Relaxed structures from a DFT study of an extra C atom in amorphous TiSi

They can include metastable forms, forms that only their symmetry keeps from distorting, and reference structures, such as a clean host or a free molecule. Many lattices were held, and may come from another functional. Learned potentials proposed many of the starting structures, and made any amorphous part.

A cell of the glass with one added C atom (1 C, 54 Si and 54 Ti atoms), relaxed in r2SCAN:
109
Lattice="11.8635 -0.1033 0.1679 -0.1041 11.6021 0.0226 0.1663 0.0246 11.7166" pbc="T T T"
Ti 10.536 7.351 0.231
Si 1.332 7.774 0.168
Ti 3.149 9.645 0.305
Si 2.785 4.661 0.669
Si 10.316 9.805 0.693
Ti 0.876 3.106 0.944
Si 10.97 4.865 0.894
Ti 6.314 1.935 0.954
Ti 9.279 2.855 0.954
Si 4.397 0.152 1.111
Si 5.195 4.663 1.127
Si 8.523 5.337 1.207
Si 6.554 10.628 1.302
Ti 1.758 0.264 1.569
Ti 7.981 8.139 1.611
Ti 3.76 2.498 1.941
Si 2.847 7.783 2.049
Ti 0.721 9.329 2.072
Ti 8.887 11.499 2.054
Si 11.084 1.57 2.189
Ti 0.823 6.26 2.214
Ti 5.25 8.524 2.523
Si 6.457 6.127 2.636
Si 9.959 6.428 2.767
Si 3.114 10.014 2.907
Si 1.992 4.004 3.034
Si 7.808 2.013 3.068
Ti 3.852 5.713 3.09
Ti 10.026 8.952 3.057
Si 5.758 3.394 3.32
Ti 11.279 3.97 3.346
Si 11.311 11.224 3.333
Ti 5.851 0.315 3.445
Si 7.335 9.784 3.534
Ti 8.368 4.471 3.733
Ti 1.104 1.838 3.818
Si 3.297 0.67 3.981
Si 0.164 8.034 4.184
Ti 7.925 7.402 4.393
Ti 9.961 1.749 4.493
Ti 2.603 7.941 4.609
Si 1.269 5.571 4.735
Si 9.073 10.852 4.671
Ti 1.286 10.46 4.798
C 9.988 3.803 4.938
Si 5.226 7.639 4.928
Ti 3.629 3.218 4.955
Ti 6.005 5.154 5.181
Ti 4.288 10.073 5.162
Ti 10.554 5.912 5.298
Si 7.672 1.012 5.45
Si 9.979 8.558 5.471
Si 3.593 5.789 5.671
Si 0.157 0.894 5.964
Si 5.349 0.539 6.085
Si 5.949 2.801 6.17
Si 8.226 5.674 6.188
Ti 7.031 9.944 6.24
Ti 11.647 3.376 6.31
Ti 8.479 3.266 6.431
Ti 2.718 0.55 6.581
Si 6.77 7.36 6.819
Ti 0.225 8.25 6.788
Si 2.561 9.466 6.93
Ti 10.271 10.582 6.887
Si 9.924 1.396 7.162
Si 2.314 3.037 7.294
Ti 1.612 5.672 7.302
Ti 4.275 7.647 7.412
Ti 9.29 7.559 7.557
Ti 4.522 4.539 7.686
Si 0.742 10.618 7.705
Si 10.052 5.037 7.752
Si 4.873 10.599 7.887
Ti 7.382 0.514 8.176
Ti 4.537 1.765 8.31
Si 6.743 3.21 8.396
Si 8.567 9.835 8.455
Ti 0.248 1.382 8.577
Si 0.161 4.048 8.622
Ti 7.602 5.528 8.773
Ti 6.547 8.636 9.038
Ti 9.471 2.834 9.202
Si 11.381 6.989 9.169
Si 9.757 0.185 9.258
Si 3.112 5.976 9.31
Si 5.365 6.442 9.445
Ti 1.714 8.347 9.378
Ti 2.625 11.24 9.453
Ti 10.931 9.6 9.638
Si 4.103 9.016 9.705
Ti 2.483 3.448 9.847
Si 8.854 7.635 10.071
Si 6.391 1.822 10.156
Ti 9.831 5.235 10.412
Ti 5.151 4.076 10.454
Ti 5.472 11.104 10.464
Ti 0.991 5.62 10.684
Si 11.471 3.088 10.831
Si 1.468 1.344 10.887
Si 4.059 1.635 10.967
Si 7.683 3.947 11.039
Ti 8.267 9.934 11.04
Si 8.352 0.917 11.183
Si 0.907 10.238 11.282
Ti 10.91 0.608 11.47
Ti 6.916 6.513 11.479
Ti 3.943 6.882 11.613
Si 5.871 8.832 11.652

A cell of the glass after its guest was taken out (54 Si and 54 Ti atoms), relaxed in r2SCAN:
108
Lattice="11.8635 -0.1033 0.1679 -0.1041 11.6021 0.0226 0.1663 0.0246 11.7166" pbc="T T T"
Ti 10.566 7.359 0.199
Si 1.346 7.766 0.165
Ti 3.152 9.665 0.32
Si 2.75 4.663 0.683
Si 10.32 9.811 0.687
Ti 9.253 2.858 0.893
Si 10.936 4.871 0.91
Ti 0.817 3.12 0.977
Si 4.428 0.194 1.123
Ti 6.38 2.039 1.052
Si 5.169 4.68 1.148
Si 8.496 5.356 1.151
Si 6.55 10.645 1.298
Ti 1.773 0.267 1.543
Ti 7.952 8.096 1.634
Ti 3.726 2.522 1.974
Si 2.837 7.78 2.047
Ti 0.734 9.319 2.058
Ti 8.858 11.5 2.066
Si 11.012 1.58 2.2
Ti 0.787 6.253 2.224
Ti 5.23 8.542 2.533
Si 6.357 6.164 2.668
Si 9.936 6.374 2.756
Si 3.107 10.027 2.913
Ti 10.044 8.86 3.016
Si 1.917 3.994 3.071
Ti 3.79 5.699 3.098
Si 7.939 2.037 3.234
Si 11.313 11.169 3.187
Si 5.738 3.415 3.338
Ti 5.855 0.337 3.449
Ti 11.187 3.961 3.444
Si 7.302 9.798 3.528
Ti 8.247 4.561 3.635
Ti 1.047 1.797 3.81
Si 3.295 0.683 3.996
Si 0.182 8.062 4.176
Ti 7.896 7.437 4.398
Ti 10.136 1.478 4.622
Ti 2.611 7.955 4.611
Si 9.127 10.714 4.657
Si 1.254 5.571 4.757
Ti 1.272 10.488 4.79
Si 5.222 7.635 4.935
Ti 3.59 3.24 4.967
Ti 5.994 5.156 5.21
Ti 4.294 10.075 5.154
Ti 10.584 6.016 5.253
Si 7.683 0.875 5.439
Si 10.003 8.587 5.468
Si 3.584 5.803 5.676
Si 5.327 0.54 6.084
Si 0.231 0.88 6.056
Si 5.95 2.785 6.14
Si 8.283 5.627 6.089
Ti 7.021 9.909 6.248
Ti 8.503 3.19 6.251
Ti 11.806 3.376 6.279
Ti 2.735 0.561 6.603
Si 6.78 7.309 6.824
Ti 0.229 8.266 6.784
Si 2.558 9.479 6.916
Ti 10.282 10.602 6.914
Si 10.004 1.471 7.173
Si 2.367 3.04 7.338
Ti 1.631 5.665 7.321
Ti 4.268 7.67 7.419
Ti 9.297 7.525 7.534
Si 10.041 4.952 7.628
Ti 4.55 4.555 7.682
Si 0.751 10.627 7.737
Si 4.876 10.611 7.898
Ti 7.379 0.525 8.175
Ti 4.564 1.771 8.329
Si 6.773 3.203 8.341
Si 8.575 9.812 8.462
Ti 0.245 1.387 8.613
Si 0.141 4.061 8.621
Ti 7.63 5.514 8.717
Ti 6.535 8.645 9.037
Si 11.396 6.994 9.146
Si 9.751 0.189 9.249
Ti 9.412 2.809 9.233
Si 3.119 5.981 9.315
Si 5.378 6.436 9.412
Ti 1.718 8.363 9.383
Ti 2.62 11.272 9.473
Ti 10.926 9.599 9.643
Si 4.105 9.052 9.718
Ti 2.485 3.461 9.875
Si 8.867 7.641 10.039
Si 6.413 1.874 10.177
Ti 9.842 5.239 10.363
Ti 5.156 4.099 10.461
Ti 5.513 11.135 10.481
Ti 0.978 5.615 10.689
Si 11.459 3.087 10.826
Si 1.451 1.374 10.914
Si 4.07 1.655 10.98
Si 7.679 3.981 11.011
Ti 8.266 9.907 11.053
Si 8.304 0.874 11.203
Si 0.904 10.229 11.281
Ti 6.915 6.536 11.429
Ti 10.881 0.619 11.473
Ti 3.95 6.88 11.603
Si 5.864 8.843 11.659

A cell of the glass after its guest was taken out (54 Si and 54 Ti atoms), relaxed in r2SCAN:
108
Lattice="11.8635 -0.1033 0.1679 -0.1041 11.6021 0.0226 0.1663 0.0246 11.7166" pbc="T T T"
Si 1.316 7.795 0.119
Ti 10.502 7.317 0.197
Ti 3.136 9.707 0.3
Si 2.733 4.697 0.677
Si 10.31 9.758 0.652
Ti 9.223 2.81 0.926
Ti 0.807 3.102 0.888
Si 10.902 4.839 0.875
Ti 6.34 2.029 1.074
Si 4.49 0.141 1.239
Si 5.141 4.679 1.221
Si 8.47 5.306 1.171
Si 6.583 10.549 1.331
Ti 1.804 0.282 1.5
Ti 7.936 8.039 1.628
Ti 3.764 2.546 1.985
Si 2.785 7.83 2.024
Ti 0.698 9.353 2.017
Ti 8.875 11.423 2.051
Si 11.027 1.564 2.168
Ti 0.747 6.299 2.169
Ti 5.195 8.507 2.507
Si 6.336 6.129 2.698
Si 9.899 6.327 2.761
Si 1.877 4.041 2.93
Si 3.111 10.062 2.892
Ti 10.007 8.819 3.015
Ti 3.745 5.782 3.108
Si 7.931 1.927 3.157
Si 11.309 11.153 3.188
Ti 11.194 3.969 3.367
Ti 6.021 0.231 3.523
Si 7.293 9.592 3.59
Ti 1.085 1.791 3.73
Si 5.746 2.983 3.669
Ti 8.227 4.403 3.671
Si 3.409 0.771 3.952
Si 0.161 8.134 4.17
Ti 10.077 1.44 4.532
Ti 7.901 7.225 4.5
Ti 2.607 8.045 4.585
Si 8.998 10.722 4.632
Si 1.308 5.616 4.684
Ti 1.339 10.565 4.732
Ti 3.18 3.511 4.99
Si 5.246 7.659 4.951
Ti 4.368 10.16 5.127
Ti 5.905 5.015 5.246
Ti 10.59 6.072 5.241
Si 9.853 3.668 5.527
Si 9.906 8.613 5.494
Si 3.588 5.96 5.696
Ti 7.62 2.337 5.835
Si 0.248 0.932 5.985
Ti 0.355 3.446 6.001
Si 5.872 0.414 6.185
Si 5.097 2.673 6.235
Si 8.234 5.277 6.177
Ti 7.059 9.589 6.309
Ti 2.885 0.729 6.505
Ti 0.251 8.317 6.754
Ti 10.206 10.715 6.835
Si 6.667 7.034 6.916
Si 2.571 9.609 6.85
Si 9.916 1.649 7.109
Ti 1.64 5.712 7.321
Si 2.469 3.079 7.488
Ti 9.213 7.368 7.476
Ti 4.208 7.809 7.457
Si 0.72 10.716 7.618
Ti 4.549 4.708 7.735
Si 10.24 5.013 7.684
Si 4.956 10.579 7.943
Si 6.596 3.13 8.207
Ti 7.387 0.403 8.375
Si 8.632 9.729 8.431
Ti 0.161 1.387 8.539
Ti 4.549 1.636 8.57
Si 0.286 3.966 8.565
Ti 7.567 5.406 8.781
Ti 6.565 8.615 9.033
Si 11.36 6.994 9.131
Si 9.737 0.133 9.245
Ti 9.185 2.696 9.297
Si 3.088 6.03 9.347
Ti 1.703 8.399 9.322
Ti 2.624 11.255 9.382
Si 5.36 6.466 9.456
Ti 10.958 9.579 9.598
Si 4.12 9.035 9.766
Ti 2.492 3.488 9.957
Si 8.864 7.589 10.011
Si 6.433 1.913 10.223
Ti 9.804 5.174 10.332
Ti 5.128 4.109 10.515
Ti 5.522 11.136 10.543
Si 11.383 3.047 10.749
Ti 0.935 5.607 10.667
Si 1.4 1.334 10.828
Ti 8.279 9.862 11.032
Si 4.039 1.622 11.13
Si 7.639 3.973 11.081
Si 8.249 0.808 11.221
Si 0.898 10.261 11.24
Ti 10.855 0.58 11.464
Ti 6.9 6.511 11.462
Ti 3.926 6.901 11.629
Si 5.863 8.817 11.65

A cell of the glass with one added C atom (1 C, 54 Si and 54 Ti atoms), relaxed in r2SCAN:
109
Lattice="11.635 0.0696 -0.0182 0.0694 11.7844 0.1987 -0.0184 0.195 11.8567" pbc="T T T"
Si 2.747 3.94 0.089
Si 9.618 2.205 0.33
Ti 9.028 4.669 0.643
Si 6.366 4.75 0.791
Ti 2.354 8.945 0.766
Si 7.676 6.767 0.885
Si 11.576 7.946 0.99
Si 4.664 1.377 1.102
Ti 7.119 2.217 1.087
Ti 7.116 9.248 1.079
Ti 2.16 1.897 1.219
Ti 5.054 7.294 1.156
Si 9.684 9.766 1.273
Si 4.663 9.962 1.291
Si 1.249 11.371 1.371
Si 11.354 5.567 1.51
Ti 2.322 6.064 1.513
Si 7.968 11.516 1.644
Ti 10.371 0.298 1.941
Si 11.41 2.643 1.903
Ti 4.316 3.903 2.151
Ti 9.54 7.397 2.458
Ti 0.203 9.663 2.763
Si 8.554 3.213 3.044
Ti 7.213 5.326 3.032
Ti 2.999 10.788 3.097
Ti 5.875 11.504 3.084
Si 3.735 1.376 3.247
Si 2.316 8.219 3.245
Si 4.404 6.245 3.374
Si 7.2 7.851 3.416
C 2.939 4.972 3.494
Si 8.205 0.845 3.556
Ti 1.047 0.935 3.628
Ti 1.002 4.051 3.6
Ti 0.254 6.773 3.724
Ti 8.629 10.029 3.701
Si 9.988 5.062 3.841
Ti 4.789 8.758 3.759
Ti 6.097 2.344 3.918
Ti 10.414 2.335 4.528
Si 10.569 8.726 4.583
Si 10.978 11.121 4.63
Si 5.528 4.569 4.662
Ti 3.286 3.218 4.811
Ti 2.513 6.347 5.154
Ti 8.978 6.962 5.42
Ti 1.585 9.557 5.39
Ti 8.067 4.298 5.507
Si 4.437 10.583 5.546
Si 2.468 0.282 5.624
Ti 5.809 6.876 5.598
Si 7.138 9.031 5.578
Ti 6.886 11.531 5.708
Si 9.261 0.39 5.772
Si 4.721 1.271 5.769
Si 1.011 2.474 5.831
Si 7.344 2.086 6.168
Ti 11.289 4.926 6.197
Si 0.103 7.431 6.258
Si 3.902 8.411 6.589
Ti 9.48 9.757 6.714
Ti 0.086 0.182 6.754
Ti 4.975 3.732 6.949
Si 2.232 4.267 7.014
Si 9.702 2.754 7.113
Si 3.854 6.049 7.299
Si 6.91 5.673 7.398
Ti 2.959 1.775 7.807
Si 9.259 5.174 7.779
Si 7.726 8.003 7.83
Si 0.311 9.446 7.779
Ti 5.95 10.01 7.793
Si 5.814 1.342 7.943
Ti 2.865 10.473 7.925
Ti 8.254 0.231 8.127
Ti 1.991 7.561 8.231
Ti 7.402 3.355 8.306
Ti 0.457 2.83 8.447
Ti 10.314 7.517 8.442
Ti 5.304 7.413 8.818
Si 0.405 5.346 8.923
Si 10.569 0.745 9.115
Si 1.22 0.21 9.174
Si 5.555 4.854 9.311
Si 9.589 9.937 9.294
Si 4.564 11.768 9.434
Ti 2.972 4.96 9.509
Ti 9.657 3.215 9.771
Ti 7.894 6.067 9.778
Si 7.299 1.632 10.134
Si 2.06 9.466 10.109
Si 7.3 10.163 10.175
Si 2.198 2.428 10.325
Ti 4.84 2.551 10.507
Si 10.272 5.902 10.51
Ti 4.711 9.547 10.642
Ti 0.732 7.252 10.664
Si 7.308 3.868 10.781
Si 3.266 7.441 10.809
Si 6.686 7.971 10.846
Ti 9.337 8.266 11.209
Ti 9.062 11.78 11.221
Ti 0.073 1.338 11.293
Ti 0.287 4.096 11.414
Ti 11.561 10.422 11.364
Ti 3.019 11.756 11.447
Si 4.439 5.523 11.518
Ti 6.052 11.82 11.736

A cell of the glass with one added C atom (1 C, 54 Si and 54 Ti atoms), relaxed in r2SCAN:
109
Lattice="11.7049 -0.2435 0.2942 -0.2384 11.8014 0.0396 0.2898 0.0409 11.7197" pbc="T T T"
Si 2.178 2.256 0.113
Si 8.874 9.806 0.288
Ti 4.952 1.006 0.359
Ti 4.202 3.855 0.37
Si 8.912 2.861 0.452
Si 1.101 7.184 0.656
Ti 9.697 0.46 0.828
Si 11.394 2.593 0.817
Ti 10.523 5.005 0.826
Si 5.131 6.3 0.842
Ti 10.188 7.841 1.206
Si 2.927 10.936 1.176
C 5.785 2.873 1.337
Si 2.807 5.669 1.254
Ti 0.827 0.634 1.538
Ti 7.08 4.682 1.462
Ti 3.569 8.235 1.579
Si 5.318 10.271 1.578
Ti 7.236 1.406 1.743
Ti 1.01 9.354 2.113
Si 10.472 10.297 2.131
Si 3.196 1.557 2.175
Ti 1.433 3.555 2.317
Si 6.605 7.407 2.396
Ti 7.836 10.008 2.543
Ti 9.61 2.866 2.912
Ti 8.841 6.237 3.195
Ti 5.024 2.967 3.327
Ti 4.544 6.004 3.329
Ti 1.604 6.282 3.345
Ti 5.128 0.163 3.436
Si 9.189 0.309 3.454
Si 11.084 4.937 3.466
Si 11.195 7.406 3.578
Si 2.886 10.363 3.612
Si 0.425 11.206 3.793
Si 7.119 4.386 3.933
Ti 5.401 9.068 3.86
Si 11.561 1.466 4.003
Si 3.133 8.031 4.147
Si 7.1 1.636 4.401
Si 7.768 8.288 4.43
Ti 2.48 1.317 4.531
Si 2.84 4.138 4.5
Ti 10.058 9.42 4.552
Si 6.816 10.889 4.887
Si 9.313 4.362 5.072
Ti 1.011 8.983 5.057
Ti 0.303 3.73 5.164
Si 4.93 4.906 5.536
Ti 9.312 1.765 5.698
Si 4.839 1.542 5.77
Ti 7.346 6.175 5.821
Si 4.819 7.446 5.756
Ti 4.198 10.551 5.843
Ti 10.884 6.394 5.887
Ti 2.566 6.224 6.001
Ti 11.386 -0.014 6.168
Ti 6.755 3.339 6.26
Si 9.013 8.105 6.539
Si 8.715 10.585 6.546
Si 1.575 1.968 6.726
Si 1.698 10.853 6.709
Ti 6.559 8.952 6.764
Ti 6.931 0.449 7.157
Ti 3.413 3.675 7.257
Si 0.973 7.71 7.302
Si 11.053 2.218 7.511
Ti 9.777 4.449 7.523
Ti 0.75 4.695 7.7
Ti 3.632 0.678 7.881
Ti 5.177 6.089 7.856
Ti 3.439 8.556 8.024
Si 9.548 0.358 8.103
Si 8.361 2.49 8.122
Si 7.36 4.906 8.117
Ti 10.771 9.437 8.109
Si 5.161 10.403 8.241
Ti 0.536 0.278 8.487
Si 10.646 6.642 8.491
Si 2.658 6.106 8.582
Ti 8.156 7.177 8.723
Ti 6.005 2.928 8.999
Si 1.481 9.867 9.007
Si 1.674 2.397 9.122
Si 5.83 8.158 9.322
Ti 7.698 10.139 9.289
Si 5.724 0.404 9.589
Si 4.227 4.666 9.674
Ti 0.764 7.468 9.919
Si 3.893 2.222 9.966
Ti 10.714 2.435 10.021
Si 11.114 4.987 10.054
Ti 8.681 4.221 10.15
Si 9.912 11.371 10.222
Ti 8.116 1.198 10.294
Si 9.816 8.326 10.303
Ti 6.466 5.65 10.423
Ti 2.495 11.781 10.528
Ti 1.747 4.562 10.672
Ti 3.805 7.003 10.69
Si 0.434 0.911 10.866
Ti 4.758 10.023 10.871
Si 2.398 9.155 11.221
Si 6.826 3.078 11.364
Ti 11.68 9.909 11.356
Si 8.824 6.389 11.481
Ti 7.042 8.371 11.685
Si 7.143 11.117 11.774
